We ran B3LYP-D4/C-PCM with no outer waters on the aqueous [Ce(C$_{2}$H$_{5}$NO$_{2}$)$_{2}$(OH)$_{2}$(H$_{2}$O)$_{4}$]²⁺ ion (dodecahedral, singlet, ligand bound by 2 carboxyl O, protonated at amine N ×2; ligand, in any protonation state: glycinate) and found that its r(Ce–O_carboxyl) is 2.414 Å, its min. bond length (Ce-OH) is 2.113 Å, its largest Ce–O(hydroxido) bond distance is 2.125 Å, its shortest Ce–O$_{w}$ bond distance is 2.565 Å and its length of the longest cerium–water bond is 2.716 Å.